| formula | case | functional | remark | result |
|---|---|---|---|---|
| amorphous HfO2 with 6.7 OH per nm² | reaction Ru(tmm)(CO)3 → Ru(tmm)(CO)2* + CO (Ru(tmm)(CO)3 = tricarbonyl(trimethylenemethane)ruthenium) at a full inhibitor layer of butylphosphonic acid (bound by BuPO3H2 + OH* → PC4H10O3* + H2O; 3.3 per nm²), less one molecule per cell,, 1.19 nm² cell, gas at 10 Pa | transition-state theory on optB88-vdW//r²SCAN+rVV10 | not checked against measurements; an unconfirmed saddle; one patch of a glass that a learned potential made; with estimated vibrations | log10 of the rate constant of the reaction from the adsorbed state in s⁻¹ (250 °C) -7.4 |
| amorphous SiO2 with 4.1 OH/nm² | reaction [C2H3O2]* + Ru(tmm)(CO)3 → [C2H3O2]Ru(tmm)(CO)2* + CO (Ru(tmm)(CO)3 = tricarbonyl(trimethylenemethane)ruthenium) at a full inhibitor layer of acetic acid (bound by AcOH + OH* → C2H3O2* + H2O; 3.4 per nm²), less one molecule per cell,, at a gas pressure of 10 Pa, in a 1.45 nm² simulation cell | transition-state theory on optB88-vdW//r²SCAN+rVV10 | not checked against measurements; an unconfirmed saddle; one patch of a glass that a learned potential made; the slab has a lower form; with estimated vibrations | log10 of the rate constant of the reaction from the adsorbed state in s⁻¹ (250 °C) -4.9 |
| bare Ru(0001) slab | reaction [C6H17N2Si]* + RuCpEt(CO)2 → [C6H17N2Si]Ru(C5H5)Et(CO)* + CO (RuCpEt(CO)2 = dicarbonyl(cyclopentadienyl)(ethyl)ruthenium) at a full inhibitor layer of bis(dimethylamino)dimethylsilane (bound by SiMe2(NMe2)2 → SiC6H17N2* + ½ H2; 1.9 per nm²), at a gas pressure of 10 Pa, in a 1.57 nm² simulation cell | transition-state theory on rev-vdW-DF2//r²SCAN+rVV10 | not checked against measurements; an unconfirmed saddle; with estimated vibrations | log10 of the rate constant of the reaction from the adsorbed state in s⁻¹ (250 °C) -10.6 |
| bare Mo(110) slab | reaction [C5H7O2]* + Mo(NMe2)4 → NMe2* + [C5H7O2]Mo(NMe2)3* (Mo(NMe2)4 = tetrakis(dimethylamido)molybdenum) at a full inhibitor layer of acetylacetone (enol) (bound by Hacac → C5H7O2* + ½ H2; 3.3 per nm²), less one molecule per cell,, at a gas pressure of 10 Pa, in a 1.54 nm² simulation cell | transition-state theory on rev-vdW-DF2//r²SCAN+rVV10 | not checked against measurements; an unconfirmed saddle; the reference layer relaxed to a lower form; with estimated vibrations | log10 of the rate constant of the reaction from the adsorbed state in s⁻¹ (250 °C) -24.2 |
| amorphous Si3N4, surface groups: 4.3 NH2/nm² + 4.3 NH/nm² | reaction N-H* + HfCp2Cl2 → N-Hf(C5H5)2Cl* + HCl (HfCp2Cl2 = dichlorobis(cyclopentadienyl)hafnium) at a full inhibitor layer of acetylacetone (enol) (bound by Hacac + NH2* → C5H7O2* + NH3; 3.4 per nm²), at a gas pressure of 10 Pa, in a 1.16 nm² simulation cell | transition-state theory on optB88-vdW//r²SCAN+rVV10 | not checked against measurements; from a constrained structure, not a true saddle; its edge-sharing tetrahedra may be unusually reactive; one patch of a glass that a learned potential made; the slab has a lower form; with estimated vibrations | log10 of the rate constant of the reaction from the adsorbed state in s⁻¹ (250 °C) -74.9 |
| bare W(110) slab | reaction Ru(tmm)(CO)3 → Ru(tmm)(CO)3* (between the inhibitors; Ru(tmm)(CO)3 = tricarbonyl(trimethylenemethane)ruthenium) at a full inhibitor layer of (dimethylamino)trimethylsilane (bound by SiMe3(NMe2) → SiC5H14N* + ½ H2; 2.0 per nm²), at a gas pressure of 10 Pa, in a 1.48 nm² simulation cell | transition-state theory on rev-vdW-DF2//r²SCAN+rVV10 | not checked against measurements; from a constrained structure, not a true saddle; the top may be a constrained point on the way into the layer; with estimated vibrations | log10 of the rate constant of the reaction from the adsorbed state in s⁻¹ (250 °C) -3.8 |
| amorphous Al2O3 with 7.2 OH/nm² | reaction O-H* + AlMe2(OiPr) → O-AlMe(OiPr)* + CH4 (AlMe2(OiPr) = isopropoxodimethylaluminium) at a full inhibitor layer of (dimethylamino)trimethylsilane (bound by SiMe3(NMe2) + H* → SiC3H9* + C2H7N; 2.7 per nm²), at a gas pressure of 10 Pa, in a 1.11 nm² simulation cell | transition-state theory on rev-vdW-DF2//r²SCAN+rVV10 | not checked against measurements; one patch of a glass that a learned potential made; the slab has a lower form; with estimated vibrations | log10 of the rate constant of the reaction from the adsorbed state in s⁻¹ (250 °C) 1.3 |
| amorphous Si2N2O substrate exposing 1.7 NH2, 3.4 OH and 3.4 NH sites per square nanometer | reaction O-H* + MoCl5 → O-MoCl4* + HCl at a full inhibitor layer of (dimethylamino)trimethylsilane (bound by SiMe3(NMe2) + H* → SiC3H9* + C2H7N; 2.5 per nm²), at a gas pressure of 10 Pa, in a 1.18 nm² simulation cell | transition-state theory on optB88-vdW//r²SCAN+rVV10 | not checked against measurements; its edge-sharing tetrahedra may be unusually reactive; one patch of a glass that a learned potential made; the slab has a lower form; with estimated vibrations | log10 of the rate constant of the reaction from the adsorbed state in s⁻¹ (400 °C) -6.2 |
| bare Cu(111) | reaction Ru(tmm)(CO)3 → Ru(CO)3* + tmm* (Ru(tmm)(CO)3 = tricarbonyl(trimethylenemethane)ruthenium) at a full inhibitor layer of benzenethiol (bound by PhSH → C6H5S* + ½ H2; 5.4 per nm²), 1.48 nm² cell, gas at 10 Pa | transition-state theory on rev-vdW-DF2//r²SCAN+rVV10 | not checked against measurements; a surface atom is drawn up, over an unknown barrier; from a constrained structure, not a true saddle; its electronic state is in doubt; with estimated vibrations | log10 of the rate constant of the reaction from the adsorbed state in s⁻¹ (250 °C) -20.0 |